Simulation summary

Sn single atom + V_Te(top) + V_Te(bottom), same column, in free-standing 1H-MoTe2 monolayer (at its final position after adsorption) was studied in r2SCAN+rVV10 (remark: this method missed its lab check), where its distance from the sheet's mid-plane equals 2.38 Å.
the half-reaction [Mn(OH)2(H2O)4]⁺(aq) + e⁻ → [Mn(OH)2(H2O)4](aq) was studied in r2SCAN-D4/SMD//B3LYP-D4 with 12 explicit outer waters (remark: the method's mean absolute error on like measurements is 0.30 V), where its standard reduction potential vs SHE equals 0.03 V.
Within HSE06 on r2SCAN geometries, an O atom (neighbours Zn at 1.83 Å (which has 3 O), In at 2.16 Å (5 O), In at 2.21 Å (5 O); 3.89 Å from the defect) at an O vacancy (charge +1; the missing O was bonded to 3 In and 1 Ga; nearest metals In at 2.3 Å, Ga at 2.3 Å, In at 2.4 Å, In at 2.5 Å and In at 3.6 Å) in reduced-density amorphous InGaZnO4 (ρ = 4.75 g cm⁻³) (remark: not checked against measurements; a learned potential made the glass; this form is never the stable one in HSE06) is found to have an isotropic ¹⁷O hyperfine coupling of -29.8 MHz, a principal ¹⁷O hyperfine value (smallest in size) of -15.9 MHz, a principal ¹⁷O hyperfine value (middle in size) of -16.2 MHz and a principal ¹⁷O hyperfine value (largest in size) of -57.1 MHz.
Within transition-state theory on RPBE with r2SCAN+rVV10's prefactor, a single Cu adatom on Cu(100) with Zr in a quarter of its top layer (remark: not checked against measurements; a lower route may have been missed; the adatom is metastable, as it's lower once it enters or rearranges the surface; the adatom is partly embedded, or the surface buckles under it; the added element's arrangement is assumed; the prefactor is assumed, and may be tenfold off) is found to have a rate per path of exchange with a surface atom (25 °C) of 2.2e+07 s⁻¹, a rate per path of exchange with a surface atom (100 °C) of 2.8e+08 s⁻¹, a rate per path of exchange with a surface atom (250 °C) of 5.2e+09 s⁻¹ and a rate per path of exchange with a surface atom (400 °C) of 2.6e+10 s⁻¹.